DFT results

Formula  Symmetry  experiment  Theory  Result
chalcopyrite Ga₀.₅Al₀.₅As  -  -  r²SCAN  ρ 4.49 g/cc; energy relative to the most stable decomposition products 4 meV per atom; cohesive energy of the solid 3.57 eV atom⁻¹
NbP  I4₁md, #109  density 6.48 g/cm³ (β)  r²SCAN  ρ 6.44 g/cc; energy relative to the most stable decomposition products -166 meV per atom; cohesive energy of the solid 6.02 eV atom⁻¹; density of states at the Fermi energy 0.05 per eV per atom
Pb₂TmSbO₆  C2/c, #15  -  r²SCANh  ρ 9.48 g/cc; energy relative to the most stable decomposition products 22 meV per atom
BiSc3Te2  Cmcm  -  r²SCAN+rVV10  ρ 6.36 g/cc; energy relative to the most stable decomposition products -5 meV per atom; cohesive energy of the solid 4.58 eV atom⁻¹; density of states at the Fermi energy 0.51 per eV per atom
CaCd2BeO4  I-42m  -  r²SCAN  ρ 5.27 g/cc; energy relative to the most stable decomposition products 175 meV per atom; cohesive energy of the solid 4.42 eV atom⁻¹